Relaxed structures from a DFT study of the gas-phase protolysis Ga(C2H5)(OH)2 + H2O → Ga(OH)3 + C2H6

They can include metastable forms and fragments. Learned potentials proposed many of the starting structures.

The reactants' complex (2 C, 1 Ga, 9 H and 3 O atoms, singlet), relaxed in ωB97X-D3(BJ):
15
pbc="F F F"
Ga 0.267 0.459 -0.656
C -1.228 -0.707 -0.18
H -2.07 -0.086 0.167
H -1.58 -1.219 -1.092
C -0.831 -1.733 0.891
H 0.007 -2.362 0.552
H -0.508 -1.239 1.821
H -1.667 -2.404 1.15
O 0.182 2.056 -1.531
H -0.685 2.293 -1.871
O 1.97 -0.194 -0.762
H 2.47 0.194 -1.488
O 0.913 1.457 1.149
H 1.824 1.124 1.055
H 0.936 2.362 0.795
